Task: estimate the binary-encounter-Bethe (BEB) theory on G0W0 levels//ωB97X-D3(BJ) result for gaseous MgCl(NHtBu) (name: (tert-butylamido)chloromagnesium) (remark: not checked against measurements).
Answer: electron-impact TICS at 10 eV 0.299 Å², electron-impact TICS at 12 eV 0.911 Å², electron-impact TICS at 15 eV 3.32 Å², electron-impact TICS at 20 eV 8.08 Å², electron-impact TICS at 30 eV 14.6 Å² and electron-impact TICS at 50 eV 19.6 Å²

Q: What does PBE0-D3(BJ)/SMD//B3LYP-D4 with no outer waters give for the aqueous conversion of [Ce(C2O4)(OH)(H2O)5]⁺ (square antiprismatic, singlet, ligand bound by 2 carboxyl O) to [Ce(C2O4)(OH)(H2O)4]⁺ (pentagonal bipyramidal, singlet, ligand bound by 2 carboxyl O) (balanced by liquid water; ligand, in any protonation state: oxalate) (remark: not checked against measurements)?
A: The ΔG° at 25 °C is -9.9 kJ mol⁻¹.